Calculated properties

compound	system	theory	remark	C_Q(¹⁷O) [MHz]
amorphous InGaZnO4 of low density (5.53 g/cm³)	O atom (bonded to 2 Ga and 1 Zn at 1.84 to 1.93 Å), defect-free, quenched sample 3	r2SCAN with semicore states	such values missed their lab check; a learned potential made the glass	6.10